DFT results

barium rhodium bismuth antimonide BaRhBiSb (#63)
functional: r2SCAN+rVV10
ΔE$_f$: -0.82 eV per atom